DFT results

[r2SCAN] interstitially dissolved O at the 61.9° Σ17 asymmetric boundary between (1 5̄ 5) and (7̄ 1̄ 1) grain faces in bcc Mo, ML-potential energy ranking 2 of 60 (1 = lowest energy), solute loading 0.71 atoms per nm²: shortest O–Mo interatomic distance = 2.08 angstrom, Bader charge of the O solute = -1.27 e, V_Vor of solute O = 11.6 Å^3